We ran r2SCAN+U and HSE06 on Cl3 K1 Ni1 [P63cm] and found that its largest harvesting figure is 0.01 GPa.